Crystal & Space group & Method & Result \\
\hline
AgCu2TaS4 & I-42m & r²SCAN & occupied S 3p band centre relative to the VBM -3.84 eV \\
AgPaCl6 & C2/m & r2SCAN+rVV10 & occupied Cl 3p band centre relative to the VBM -2.64 eV \\
K4Ce3BiSe8 & R-3m & r2SCAN+rVV10 & occupied Bi 6s band centre relative to the VBM -11.15 eV; Bi 6p electron count per atom (filled states) 2.2; Se 4p electron count per atom (filled states) 4.8; occupied Se 4p band centre relative to the VBM -2.66 eV \\
AgIn2SbTe2 & Cmc2_1 & r2SCAN+rVV10 & occupied Sb 5s band centre relative to the VBM -9.13 eV; Sb 5p electron count per atom (filled states) 3.7; occupied Sb 5p band centre relative to the VBM -2.31 eV; Te 5s electron count per atom (filled states) 1.7; occupied Te 5s band centre relative to the VBM -11.83 eV; Te 5p electron count per atom (filled states) 4.4 \\